Computed values

Calculations on 1T-NbS2 with r²SCAN yield a crystallographic density D_x of 4.27 g cm⁻³, a cohesive energy E_c of 5.28 eV/atom and an electronic DOS g(E_F) of 0.669 per eV per atom. Experimentally, NbS2 (phase not stated) has a density of 4.4 g/cm³ and a cohesive energy of 5.68 eV per atom. Calculations on PbBi2O4 [Cmc21] with r2SCAN+rVV10 yield a crystallographic density D_x of 9.25 g cm⁻³, an E_compound − E_competing phases of 8 meV/atom and a cohesive energy E_c of 4.12 eV/atom. With r²SCAN, we obtain for AgPb2CdO6 [Cmmm] a crystallographic density D_x of 8.51 g cm⁻³, a cohesive energy E_c of 3.53 eV/atom and an electronic DOS g(E_F) of 0.125 per eV per atom. With r²SCAN, we obtain for Sr2Re3O12I [P-1] (NSP calculation) a crystallographic density D_x of 4.83 g cm⁻³ and a cohesive energy E_c of 5.59 eV/atom.